First-principles data

Task: estimate the PBE+D3(BJ) result for ordered LuAl$_{0.75}$Ga$_{0.25}$O$_{3}$ in R3, rhombohedral (remark: doubtful: it includes the strain energy of another functional's geometry).
Answer: formation energy -3.05 eV/atom

Q: What does r2SCAN+rVV10 give for hexagonal VWS2Te2 in P-6m2?
A: The formation energy is -0.58 eV/atom.

Task: estimate the PBE+D3 result for In4Ga2Al2SbAs7 in Amm2 (remark: doubtful: it includes the strain energy of another functional's geometry).
Answer: formation energy -0.29 eV/atom

Task: estimate the PBEsol result for Ta2VMn3Sn2 in Amm2.
Answer: formation energy 0.08 eV/atom

Task: estimate the PBE result for FePtPdNi in Pmmm (remark: doubtful: it includes the strain energy of another functional's geometry).
Answer: formation energy -0.14 eV/atom

Q: What does r2SCAN+rVV10 give for AlIn$_{3}$Ga$_{2}$P$_{2}$Sb$_{4}$ in C2, monoclinic (remark: doubtful: it includes the strain energy of another functional's geometry)?
A: The formation energy is -0.24 eV/atom.

Q: What does PW91 give for the rubidium silver hafnium telluride RbAgHfTe$_{3}$ in P2$_{1}$/m, monoclinic (remark: doubtful: it includes the strain energy of another functional's geometry)?
A: The formation energy is -0.79 eV/atom.

Q: What does vdW-DF-cx give for Rb3AgCr2O8 in P-3m1?
A: The formation energy is -2.00 eV/atom.

Q: What does PET-MAD-S 1.6 (machine-learned potential) give for ordered Hf$_{1.5}$Zr$_{1.5}$CN$_{2}$ in Amm2, orthorhombic?
A: The formation energy is -1.72 eV/atom.

Task: estimate the PET-MAD-S 1.6+D3(BJ) (machine-learned potential) result for a sheet of ZrSnS4 in P2/m (1 layer).
Answer: formation energy -1.13 eV/atom

Q: What does PBEsol give for ordered Na$_{0.5}$Li$_{0.5}$S in C2/m, monoclinic?
A: The formation energy is -0.87 eV/atom.

Q: What does optB88-vdW give for a sheet of TaSnSe4 in P2/m (1 layer)?
A: The formation energy is -0.44 eV/atom.

Task: estimate the PBE result for Ga$_{2}$Ge$_{2}$O$_{7}$ in C2/c, monoclinic.
Answer: formation energy -1.71 eV/atom

Q: What does rev-vdW-DF2 give for a sheet of Zn3SiSe in P3m1 (1 layer)?
A: The formation energy is 0.11 eV/atom.

Task: estimate the PET-OMat-S (machine-learned potential) result for the K-Bi-Pb compound K$_{2}$Bi$_{3}$Pb in R$\bar{3}$m, rhombohedral.
Answer: formation energy -0.29 eV/atom

Task: estimate the PBEsol result for TiZrGeSi3 in C222.
Answer: formation energy -0.61 eV/atom

Q: What does r2SCAN+D3(BJ) give for Sn3GeSe8 in P2/m?
A: The formation energy is -0.36 eV/atom.

Q: What does PET-OMAD-S+D3(BJ) (machine-learned potential) give for a 2D sheet of ordered GeAs$_{0.5}$P$_{0.5}$ in Cm, monoclinic (1 layer)?
A: The formation energy is 0.13 eV/atom.

Task: estimate the LAK result for ordered PbS$_{0.5}$Te$_{0.5}$ in R$\bar{3}$m, rhombohedral (remark: doubtful: it includes the strain energy of another functional's geometry).
Answer: formation energy -0.60 eV/atom

Q: What does PET-OMat-S (machine-learned potential) give for the Fe-Co-Ni compound Fe$_{3}$CoNi$_{4}$ in Pm, monoclinic?
A: The formation energy is -0.01 eV/atom.

Task: estimate the PET-OMAD-S (machine-learned potential) result for In$_{2}$NP in R3m, rhombohedral.
Answer: formation energy 0.06 eV/atom

Task: estimate the SCAN result for hexagonal Ir6YLuB4 in P6/mmm (remark: doubtful: it includes the strain energy of another functional's geometry).
Answer: formation energy -0.77 eV/atom

Q: What does PET-OMat-S (machine-learned potential) give for the Ag-Au-Bi compound Ag$_{4}$AuBi in C2, monoclinic?
A: The formation energy is 0.04 eV/atom.

Task: estimate the WC result for Hf$_{3}$Zr$_{2}$C$_{2}$N$_{3}$ in R3m, rhombohedral (remark: doubtful: it includes the strain energy of another functional's geometry).
Answer: formation energy -1.74 eV/atom